When subsurface H_i in W(100) (H: 1.2 at./nm², strongest-binding site ≤ 2.15 Å deep) is calculated with RPBE on rescaled rev-vdW-DF2 geometries (remark: the same calculation in rev-vdW-DF2 missed its lab check on pure metals), the energy change per hydrogen atom absorbed from H2 gas (negative if energy is released) is 0.88 eV and the relative energy vs. surface H is 1.68 eV.
When subsurface interstitial P under the Si-terminated hexagonal MoSi2(10-11) surface (1.4 P atoms/nm², most stable site 2.15 to 4.3 Å deep) is calculated with RPBE on rescaled rev-vdW-DF2 geometries (remark: the same calculation in rev-vdW-DF2 missed its lab check on pure metals; metastable, as a structure with a displaced host atom lies over 1 eV lower), the solution energy of phosphorus with respect to gaseous PH3 less 3/2 H2 (exothermic negative) is 4.51 eV and the relative energy vs. surface P is 5.48 eV.